DFT (LDA) predicts that AlGa₂Sc₄BN₈ (#1) (remark: doubtful: it includes the strain energy of another functional's geometry) has an enthalpy of mixing ΔH_mix from the Cm end members Sc₂GaAlN₄ and Sc₂GaBN₄ of 42.07 meV per atom.